Computed values

When ZrV2Te4 (Cm) is calculated with DFT (r2SCAN), the ΔE$_{f}$ is -0.81 eV per atom.
We ran hybrid DFT (HSE06) on Y$_{2}$Cr$_{2}$B$_{3}$ (#12) (remark: doubtful: it includes the strain energy of another functional's geometry) and found that its ΔE$_{f}$ is 0.14 eV per atom.
We ran DFT (r2SCAN) on CoGa$_{2}$Al$_{6}$ (#189) and found that its ΔE$_{f}$ is -0.13 eV per atom.
When FeCo$_{3}$ (#194) is calculated with PET-OMat-S (machine-learned potential), the ΔE$_{f}$ is 0.02 eV per atom.